Simulation summary

At the rVV10 level, a sheet of BaSrHf2Se12 (remark: doubtful: it includes the strain energy of another functional's geometry) shows an energy of mixing from SrHfSe6 and BaHfSe6 as such sheets of 6.023 meV/atom.